LAK on r2SCAN geometries predicts that GaN (P63mc) with Ca on 6.25% of the Ga sites (2.7×10²¹ cm⁻³) (periodic array of neutral dopants, at the undoped r2SCAN lattice, no spin-orbit coupling) (remark: not checked against measurements; a negative gap means that bands overlap) has a calculated gap between the doped cell's filled and empty bands (at the sampled k-points) of -0.007 eV.
DFT-r2SCAN predicts that the P-4m2 phase of Si₃Ge with tellurium substituted for 1.56% of its germanium atoms (1.9×10²⁰ dopants per cm³) (ordered alloy phase, periodic dopants in the neutral charge state, undoped r2SCAN lattice vectors, spin-orbit effects omitted) (remark: not checked against measurements; its carriers are neither clearly free nor bound) has a calculated gap between the doped cell's filled and empty bands (at the sampled k-points) of 0.071 eV.